Task: estimate the AM05 result for Lu substituting for Bi in Bi2O2Te [I4/mmm] (1 in 10) (remark: doubtful: it includes the strain energy of another functional's geometry).
Answer: substitution energy -4.7 eV

Task: estimate the r2SCAN+SOC result for La replacing Ba in Ba3Pt4Sn4 [#121] (1 out of 9) (remark: doubtful: it includes the strain energy of another functional's geometry).
Answer: substitution energy -0.3 eV